The reaction La(dmae)* + 2 Cl* → La vacancy + LaCl2(dmae)(g) (dmae = 2-dimethylaminoethoxide) at a top La atom (originally bonded to 8 Cl) on LaCl3(10-10) (1.96 nm² cell) was studied in ωB97M-V//r2SCAN+rVV10 (remark: not checked against measurements), where its etch product desorption energy equals 5.40 eV.

Within HSE06-D3(BJ)//r2SCAN+rVV10, the reaction Hf(NMe2)* + 3 F* → Hf vacancy + HfF3(NMe2)(g) at a top Hf atom (originally bonded to 6 F) on amorphous-phase HfOF$_{2}$ (1.39 nm² cell) (remark: not checked against measurements; one site of one small amorphous model) is found to have an etch product desorption energy of 2.84 eV.

The reaction Sn(SCH3)* + 3 F* → Sn vacancy + SnF3(SCH3)(g) at a top Sn atom (originally bonded to 5 O and 1 F) on fluorine-terminated rutile SnO$_{2}$(110) at 9.3 F nm⁻² (1.29 nm² cell) was studied in RPBE//r2SCAN+rVV10 (remark: not checked against measurements; a structure isn't fully relaxed; its electronic state is in doubt; sensitive to the slab's thickness), where its etch product desorption energy equals 2.22 eV.

Within HSE06-D3(BJ)//r2SCAN+rVV10, the reaction Sn(OH)3* + F* → Sn vacancy + SnF(OH)3(g) at a top Sn atom (originally bonded to 6 F) on SnF$_{4}$(001) (1.65 nm² cell) (remark: not checked against measurements) is found to have an etch product desorption energy of 5.03 eV.

Within RPBE//r2SCAN+rVV10, the reaction Zr(NH2)3* + F* → Zr vacancy + ZrF(NH2)3(g) at a top Zr atom (originally bonded to 6 F; already out on the surface, 6.4 Å from its lattice site) on F-terminated m-ZrO$_{2}$(-111) (18.0 F nm⁻²) (in a rebuilt form of the surface, 1.33 nm² cell) (remark: not checked against measurements; includes a rearrangement of the surface; the surface has many rebuilt forms, and lower ones may exist; the surface is metastable, as it has a lower form) is found to have an etch product desorption energy of 1.13 eV.

The reaction Co(dmae)2* → Co vacancy + Co(dmae)2(g) (dmae = 2-dimethylaminoethoxide) at a top Co atom (originally bonded to 5 Cl) on CoCl$_{2}$(10-14) (1.49 nm² cell) was studied in r2SCAN+rVV10 (remark: not checked against measurements), where its etch product desorption energy equals 3.34 eV.

Within HSE06-D3(BJ)//r2SCAN+rVV10, the reaction CoCl2(py)2* + 2 H* (on O) → Co vacancy holding 2 H + CoCl2(py)2(g) (py = pyridine) at a top Co atom (originally bonded to 5 O) on bare CoO(100) surface (1.42 nm² cell) (remark: not checked against measurements; a state may be metastable; a structure isn't fully relaxed) is found to have an etch product desorption energy of 2.61 eV.

Within rev-vdW-DF2//r2SCAN+rVV10, the reaction Cd(py)* + 2 F* → Cd vacancy + CdF2(py)(g) (py = pyridine) at a top Cd atom (originally bonded to 7 F) on CdF2(111) (1.50 nm² cell) (remark: not checked against measurements) is found to have an etch product desorption energy of 3.85 eV.